Calculated properties

Formula & Symmetry & System & Functional & Remark & Result \\
\hline
beta-gallium sesquioxide & - & nearest-neighbor Hf$_{\mathrm{Ga}}$–Va$_{\mathrm{Ga}}$ pair, Ga sites: CN = 4 to O, d$_{avg}$ = 1.84 Å, and CN = 4 to O, d$_{avg}$ = 1.84 Å, M = 2 μB (q = 0), 1 μB (q = -1) & DFT-r2SCAN & it has rearranged away from the named sites; one charge is never the lowest (negative U); such values missed their lab check & effective phonon energy (charge 0, along the 0/-1 configuration coordinate) 32 meV; relaxation energy (charge -1, from the geometry of charge 0) 0.83 eV; Huang Rhys factor (charge -1, from the geometry of charge 0) 19; effective phonon energy (charge -1, along the 0/-1 configuration coordinate) 34 meV; emission width at 0 K (electron capture at charge 0) 0.41 eV \\
low-density amorphous InGaZnO$_4$ (5.24 g/cm³) & - & O atom (bonded to 2 In and 1 Zn; 2.77 Å from the defect) at an O vacancy with one H 2.4 Å away (charge -1; as H on metal; the missing O was bonded to 1 Ga and 2 Zn; the metals nearest to the vacant site are Zn at 1.5 Å, Ga at 1.6 Å, Zn at 1.6 Å, Zn at 3.5 Å and Ga at 3.6 Å) & HSE06 on r2SCAN geometries & such values missed their lab check; a learned potential made the glass; metals trap two of the electrons, and in HSE06 such forms are almost never as stable as charge +1 & quadrupole coupling C_Q of ¹⁷O 4.73 MHz \\
amorphous oxide of In and Zn in the atomic ratio 2:1 & - & O atom (bonded to 2 In and 2 Zn at 2.03 to 2.21 Å), no defects, quench #4 & DFT-r2SCAN & such values missed their lab check; a learned potential made the glass & quadrupole coupling C_Q of ¹⁷O 3.42 MHz; field-gradient asymmetry η 0.88 \\
polar orthorhombic (Pca21) Hf0.5Zr0.5O2 with Sn on 6.25% of the cation sites & - & clamped to the polar phase's (111) plane at +2% biaxial strain, in its own lowest orientation, one quasi-random Hf15Zr15Sn2O64 cell & r2SCAN+rVV10 & not checked against measurements & energy relative to the polar Pca21 film 0.0 meV per formula unit \\
a-InGaZnO (In:Ga:Zn = 1:1:2) & - & O atom (bonded to 2 Ga and 1 Zn at 1.84 to 2.03 Å), no defects, quench #8 & DFT-r2SCAN & such values missed their lab check; a learned potential made the glass & quadrupole coupling C_Q of ¹⁷O 3.90 MHz; field-gradient asymmetry η 0.38 \\
a-InGaZnO (In:Ga:Zn = 2:1:3) & - & In atom (bonded to 6 O; 3.98 Å from the defect) at an O vacancy holding one H (charge -1; as H on metal; the missing O was bonded to 1 In and 3 Zn; nearest metals In at 1.6 Å, Zn at 2.0 Å, Zn at 2.0 Å, Zn at 2.2 Å and Zn at 3.1 Å) & DFT-r2SCAN & not checked against measurements; a learned potential made the glass; it may ionize in a larger cell; metals trap two of the electrons, and in HSE06 such forms are almost never as stable as charge +1; without the cell's charged background, about 0.2 eV higher per unit of positive charge; with the core hole its sign may differ & initial-state In 1s binding-energy shift (relative to its element's mean in the defect-free film) -0.37 eV; initial-state In 1s binding-energy shift (relative to the same atom without the defect) -0.19 eV \\
H-Ge(111) surface with each top Ge atom singly terminated & - & etch step (*Ge)SiCl3 + H2O(g) → *GeH + SiCl3(OH)(g) (H2O breaking the last Si-Ge back bond), computational cell spanning 1.25 nm² in the surface plane & RPBE//r2SCAN+rVV10 & not checked against measurements & adsorption energy before reaction (negative if bound) 0.07 eV; reaction energy (from the separated reactants to the separated products) -0.86 eV; reaction energy (from the separated reactants to the adsorbed products, before desorption) -0.74 eV; desorption energy of the gaseous product -0.12 eV \\
thermal ALD of MoSi2 on Si-terminated hexagonal MoSi2(10-11) from Mo(PF3)6, then SiH3N(CH3)2 & - & doses: 10 Pa for 2 s then 100 Pa for 10 s, with 5 s purges & a mean-field microkinetic model on optB88-vdW//rev-vdW-DF2 (worse than guessing on published processes) & this model missed its lab check; saturation is unsure, as dense layers rebuild the surface; no growth of MoSi2, with solid C favoured; that may be false, as this functional puts deposition too far uphill & net Mo growth per cycle (300 °C) 0.00 atoms/nm²; net Si growth per cycle (300 °C) 0.00 atoms/nm²; net Mo growth per cycle (400 °C) 0.00 atoms/nm²; net Si growth per cycle (400 °C) 0.00 atoms/nm² \\
Sr-doped polar orthorhombic (Pca2_1) HfO$_2$ with Sr on 3.12% of cation sites, compensating vacancies on 1.56% and uncompensated vacancies on 1.56% of the O sites & - & 0 GPa, Hf$_{31}$SrO$_{62}$ quasirandom supercell, single configuration, single domain, 1-axis on the long axis, 3-axis on the polarization vector as defined from cubic fluorite & DFT (LDA) & not checked against measurements & piezoelectric constant e33 -1.55 C/m²; piezoelectric constant e31 -1.03 C/m²; piezoelectric constant e32 -1.36 C/m²; piezoelectric constant e15 -0.11 C/m²; piezoelectric constant e24 0.68 C/m² \\
pristine Ti(0001) & - & C atom (in CH3O; bonded to 3 H and O) of reacted MeOH (split into CH3O (on Ti) and H (on Ti)), surface coverage 0.84 nm⁻² & PBEsol ΔSCF on r2SCAN+rVV10 geometries & its lab check passed, but had no case like this; other products may be lower & core-level C 1s binding energy (from the Fermi level, calibrated to one measured line) 286.34 eV \\
metathesis reaction TiBr$_4$ + TiCl$_4$ → TiBr$_3$Cl + TiBrCl$_3$ in the gas phase & - & - & PW6B95-D3(BJ)//ωB97X-D3(BJ) & not checked against measurements & transition-state enthalpy at 298 K (relative to the separated reactants, singlet path, step 1 of 2) 3.0 kJ/mol \\
fluorinated monoclinic ZrO$_2$($\bar{1}$11) surface at a F coverage of 18.0 nm⁻² & - & reaction Zr(C2H5)3* + F* + C2H6(g) → Zr(C2H5)4* + HF(g) at a top Zr atom (originally bonded to 6 F; already out on the surface, 6.4 Å from its lattice site), with surface reconstruction, 1.33 nm² surface cell & ωB97M-V//r2SCAN+rVV10 & not checked against measurements; includes a rearrangement of the surface; the surface has many rebuilt forms, and lower ones may exist; the surface is metastable, as it has a lower form & reaction energy of the ligand's uptake 3.20 eV \\
diamond cubic elemental silicon & Fd$\bar{3}$m & nearest-neighbor Se$_{\mathrm{Si}}$–Cl$_{\mathrm{i}}$ pair, most stable geometry for each charge state & DD-r2SCAN & - & lowest principal value of the elastic dipole (positive if it expands the crystal) (charge 0) 4.2 eV; middle principal value of the elastic dipole (positive if it expands the crystal) (charge 0) 5.0 eV; highest principal value of the elastic dipole (positive if it expands the crystal) (charge 0) 31.6 eV \\
elemental rhodium & Fm$\bar{3}$m & (650)-oriented surface, stepped surface with (110) terraces, unreconstructed & DFT-PBEsol & not checked against measurements & surface energy 2.9 J/m2 \\
bilayer of boron phosphide on WSSe (S-W-Se from the bottom) in AbA Cb stacking & - & stacking listed bottom to top, anions in uppercase, layers strained to a common in-plane lattice constant & HSE06 on r2SCAN+rVV10 geometries & not checked against measurements & calculated band gap 1.0 eV \\
pristine Ni(111) & - & ordered monolayer of the thiol C11H24OS (R-SH → RS* + ½ H2, R = 11-hydroxyundecyl), grafting density 5.5 molecules/nm², 2 per simulation cell & r2SCAN+rVV10 on rev-vdW-DF2 geometries & not checked against measurements & reaction energy per molecule (from the uncoated surface and the gas, negative if favourable) -2.78 eV; work function of the uncoated surface 5.02 eV \\
InP & P63mc & wurtzite structure, in tension along [10-10], other stresses relaxed & DFT-r2SCAN & - & volume change (at 15% tensile strain) 7.6 %; volume change (at 17.5% tensile strain) 9.0 %; volume change (at 18.4% tensile strain) 9.6 %; volume change (at 20% tensile strain) 10.8 %; volume change (at 22.5% tensile strain) 13.4 % \\
a-InGaZnO (In:Ga:Zn = 3:2:1) & - & Zn atom (bonded to 4 O at 1.90 to 2.09 Å), no defects, quench #6 & HSE06 on r2SCAN geometries & such values missed their lab check; a learned potential made the glass & quadrupole coupling C_Q of ⁶⁷Zn 22.3 MHz \\
reaction SiH3CH3* → CH3* + SiH3* on Si-terminated PtSi(011) (axes b < a < c) precovered with 17.7 Pt per nm² & - & 1.58 nm² of surface per periodic cell & harmonic transition-state theory on RPBE//rev-vdW-DF2 & a bond is so stretched that an adsorbate may be little more than its pieces; only an estimate, as no saddle converged & log10 of the backward rate constant in s⁻¹ (300 °C, per site at unit coverages) -5.6 \\
rock salt GaN with Be on 16.7% of the cation sites and Ti on 16.7% of the cation sites & - & stress-free, one quasi-random Ga32Be8Ti8N48 cell & DFT (LDA) & not checked against measurements & lattice constant a 4.169 Å \\
amorphous In2O3 & - & O atom (bonded to 3 In; to 4 In without the defect; 3.63 Å from the defect) at interstitial H (charge +1; as a hydroxyl; nearest metals In at 2.4 Å, In at 2.7 Å, In at 2.7 Å, In at 2.8 Å and In at 2.8 Å) & HSE06 on r2SCAN geometries & such values missed their lab check; a learned potential made the glass & quadrupole coupling C_Q of ¹⁷O 3.70 MHz \\
W(CO)6 adsorbed on bare monoclinic HfO2(001) & - & coverage 0.95 per nm², intact & ωB97M-V//r2SCAN+rVV10 & not checked against measurements; the surface is metastable, as it has a lower form; a bond of the surface opens & adsorption energy (negative if bound) -2.23 eV \\
gaseous SbEtCl2 & - & name: dichloro(ethyl)antimony & binary-encounter-Bethe (BEB) theory on G0W0 levels//ωB97X-D3(BJ) & not checked against measurements & total electron-impact ionization cross section at 70 eV 17.5 Å²; total electron-impact ionization cross section at 100 eV 16.6 Å²; total electron-impact ionization cross section at 200 eV 12.6 Å²; total electron-impact ionization cross section at 500 eV 7.13 Å²; total electron-impact ionization cross section at 1000 eV 4.26 Å² \\
bare (101)-oriented anatase TiO$_2$ substrate & - & ordered monolayer of the carboxylic acid C12H25NO2 (R-COOH → RCOO* + H*, R = 11-aminoundecyl, H* on a surface anion), grafting density 3.45 molecules/nm², 2 per simulation cell & rev-vdW-DF2 & this kind of calculation missed its lab check & monolayer thickness (from the uncoated surface's top atom to the molecules', not counting H) 11.5 Å \\
amorphous In-Ga-Zn oxide (In:Ga:Zn = 2:3:1) & - & O atom (bonded to 1 In and 2 Ga; 3.26 Å from the defect) at an O vacancy (charge 0; the missing O was bonded to 2 Ga and 1 Zn; nearest metals Ga at 1.5 Å, Zn at 1.8 Å, In at 2.5 Å, Ga at 3.0 Å and Zn at 3.2 Å) & LAK on r2SCAN geometries & such values missed their lab check; a learned potential made the glass & quadrupole coupling C_Q of ¹⁷O 3.85 MHz \\
perovskite SrHfO$_3$ with 2 Bi substituting for Sr and 1 Sr vacancy per 8 formula units & - & most stable configuration found, fully relaxed, Pm symmetry, pseudocubic a ≤ b ≤ c, clamped single-domain values at 0 K & DFT-PBEsol & not checked against measurements; the cell is polar, so this may be a frozen ferroelectric's response & permittivity between fields of ±1 MV/cm (along a) 43.9; polarization induced by 1 MV/cm (along a) 3.80 μC/cm²; energy density stored at 1 MV/cm (along a) 1.91 J/cm³ \\
molybdenite (moly disulfide) & P6$_3$/mmc & Va$_{\mathrm{S}}$, N↑ − N↓ equivalent to 0 μB at q = 0 and 1 μB at q = -1 & HSE06 + one-dimensional multiphonon theory & may be a broken-symmetry spin state; from an extrapolated curve; other routes probably dominate; such values missed their lab check badly, and real capture can be far faster & direct multiphonon capture cross-section at 300 K (electron capture at charge 0) 1.5e-22 cm²; direct multiphonon capture cross-section at 450 K (electron capture at charge 0) 4.9e-21 cm²; direct multiphonon capture coefficient at 300 K (electron capture at charge 0) 1.3e-15 cm³/s; activation energy of the capture cross-section near 300 K (electron capture at charge 0) 0.22 eV \\
wurtzite gallium mononitride & - & Pt$_{\mathrm{i}}$, q = +1, S = 1/2, approximately C1 symmetry & DFT-HSE06 & - & net spin on all the Ga atoms 0.00 electrons; net spin on all the N atoms 0.66 electrons; net spin on all the Pt atoms 0.34 electrons \\
Mg in hcp Ru at the symmetric tilt grain boundary with boundary plane (11$\bar{2}$3) and rotation axis [1$\bar{1}$00] & - & most compressed Ru substitutional site, solute coverage 1/0.83 nm⁻² & DFT-r2SCAN & this method missed its lab check & segregation energy from a substitutional site in bulk Ru (negative if bound) -0.23 eV \\
initially clean GaAs(110) with 0.7 adsorbed HCl molecules per nm² & - & removal of one surface atom as GaCl(g), simulation cell with a 1.35 nm² cross-section parallel to the surface & RPBE//r2SCAN+rVV10 & not checked against measurements; an upper bound & removal energy (at the easiest site found, with any ligands taken from the surface) 1.46 eV \\
zirconium(III) nitride & Fm$\bar{3}$m & vacancy-mediated migration of Pd, substitutional on the N site, paired with a N vacancy, chemical potentials limited by the elemental phases or spontaneous vacancy formation, competing compounds neglected & DFT-r2SCAN & this method missed its lab check; diffusion in real samples may be far faster & activation energy of diffusion with equilibrium vacancies (Zr-rich) 3.35 eV; activation energy of diffusion with equilibrium vacancies (N-rich) 5.57 eV \\
nickel monoaluminide & Pm$\bar{3}$m & Os$_{\mathrm{Ni}}$, element-rich limits at μ$_i$ = μ$_i$(pure element) or where a vacancy formation energy reaches zero, other compounds neglected & RPBE on r2SCAN geometries & not checked against measurements & solution energy (Ni-rich, Os from bulk Os) 0.56 eV; solution energy (Al-rich, Os from bulk Os) -0.48 eV \\